Calculated properties

When the reaction [C4H11O2Si]* + Ru(tmm)(CO)3 → [C4H11O2Si]Ru(tmm)(CO)2* + CO (Ru(tmm)(CO)3 = tricarbonyl(trimethylenemethane)ruthenium) at a full inhibitor layer of butyltrihydroxysilane (bound by Si(nBu)(OH)3 + H* → SiC4H11O2* + H2O; 2.8 per nm²), less one molecule per cell, on amorphous SiO2 with 4.1 OH per nm² (1.45 nm² cell, gas at 10 Pa) is calculated with transition-state theory on ωB97M-V//r2SCAN+rVV10 (remark: not checked against measurements; from a constrained structure, not a true saddle; one patch of a glass that a learned potential made; the slab has a lower form; with estimated vibrations), the common logarithm of the net per-site reaction rate in s⁻¹ at 150 °C, competition from other reactions ignored is -15.7, the common logarithm of the net per-site reaction rate in s⁻¹ at 250 °C, competition from other reactions ignored is -13.0 and the common logarithm of the net per-site reaction rate in s⁻¹ at 350 °C, competition from other reactions ignored is -11.2.